Calculated properties

Formula & Space group & Case & Theory & Remark & Smallest-magnitude principal value of the ¹⁷⁷Hf hyperfine tensor [MHz] & Intermediate-magnitude principal value of the ¹⁷⁷Hf hyperfine tensor [MHz] & ¹⁷⁷Hf principal hyperfine coupling constant (largest in magnitude) [MHz] \\
\hline
monoclinic HfO2 & P21/c & Ba on Hf's site next to interstitial F, charge 0, spin 1/2, about C1 symmetry, nucleus: Hf with 7 O at 2.05 to 2.26 Å, 2.23 Å from the atom with the most spin & hybrid DFT (HSE06) & a lower, rearranged state exists; the isotropic part lacks core polarization & -12.0 & -12.7 & -13.7 \\